Task: estimate the DFT (LDA) result for the (0001) surface of VPd$_{3}$ (No. 194) (film thickness 8.8 Å).
Answer: net magnetization 0.22 μ_B/atom

Q: What does OFR2 give for C incorporated on the N sublattice (site 1 of 3) in ZrNb$_{2}$N$_{3}$ (No. 187) (1/24 substitution)?
A: The DOS within ~0.4 eV of E$_{F}$ is 0.310 states/eV per atom.

Task: estimate the DFT-PBEsol result for the (11-20) surface of KCaBiI$_{6}$ (No. 149) (film thickness 7.9 Å).
Answer: computed minimum direct band gap 2.303 eV

Q: What does DFT-PBEsol give for Sb incorporated on the Ti sublattice (site 2 of 2) in D024 TiPd$_{3}$ (No. 194) (1/12 substitution)?
A: The DOS within ~0.4 eV of E$_{F}$ is 0.441 states/eV per atom.

Task: estimate the HISS result for 1T-niobium disulfide (No. 164).
Answer: DOS within ~0.4 eV of E$_{F}$ 0.436 states/eV per atom

Q: What does DFT (r2SCAN) give for the (11-20) surface of CdZn$_{2}$Se$_{3}$ (No. 156) (film thickness 6.1 Å)?
A: The average nearest-neighbor distance ⟨d$_{NN}$⟩ is 2.440 Å, the vertical distance between the film's topmost and bottommost nuclei is 4.720 Å and the minimum interatomic distance is 2.381 Å.

Task: estimate the DFT (r2SCAN) result for Sc$_{3}$RuPt$_{2}$ (No. 123).
Answer: lattice constant a 3.307 Å and cell parameter along the c axis 9.391 Å

Q: What does BEEF-vdW give for the (110) surface of Ti$_{4}$AgZn (No. 123) (film thickness 6.2 Å)?
A: The WF is 4.29 eV.

Q: What does HSE12s give for the (010) surface of FeGaGe (No. 70) (film thickness 4.3 Å) (remark: doubtful: it includes the strain energy of another functional's geometry)?
A: The surface energy is 0.61 J/m2.

Q: What does optB88-vdW give for Pb incorporated on the Al sublattice in Ta$_{2}$NiAl$_{3}$ (No. 166) (1/12 substitution) (remark: doubtful: it includes the strain energy of another functional's geometry)?
A: The substitutional energy is 2.99 eV.

Q: What does SevenNet-0 (machine-learned potential) give for HfMoN$_{2}$ (No. 187) (remark: doubtful: it relaxed to a cell whose proportions differ from the given one's by over 8%)?
A: The G$_{H}$ is 72.18 GPa, the VRH-averaged elastic modulus E is 200.6 GPa, the single-crystal elastic constant C11 is 345.0 GPa, the single-crystal elastic constant C12 is 217.8 GPa, the single-crystal elastic constant C13 is 327.9 GPa and the single-crystal elastic constant C33 is 567.8 GPa.

Q: What does r2SCAN+SOC give for the (010) surface of Au2GaTe3 (Cc) (13.1 Å film)?
A: The DOS within ~0.2 eV of E$_{F}$ is 0.485 states/eV per atom.